Calculated properties

r²SCAN molecular dynamics gives the recoil ejection of CuF from the surface of copper (111) (clean starting surface, added fluorine coverage 9.1 nm⁻²) (kick along the outward normal to the group CuF as a whole with ligands that it shared with its neighbours, which has 9 Cu-Cu, 1 Cu-F and 2 F-Cu bonds to the surface and whose Cu lies 1.33 Å below the highest atom, 0.66 nm² cell at 0 K) (remark: not checked against measurements; may be off, as the trajectory didn't conserve energy well) an estimated outward translational kinetic energy of emitted CuF far from the surface, given a recoil of 6.213 eV of 0.38 eV.